First-principles data

r²SCAN+rVV10 gives an inhibitor layer of benzenethiol (bound by PhSH → C6H5* + S* + ½ H2) on bare Ru(0001) (1.57 nm² cell, 0.6 molecules per nm²) (remark: the first product reacted further; this form may be reached only by further steps) a mean length of the C-Ru bonds to the surface of 2.27 Å, a mean Bader charge of a molecule's largest adsorbed fragment of -0.56 e and a change in the cell's dipole moment from the uninhibited surface (positive if its positive end points outward) of 0.44 e Å.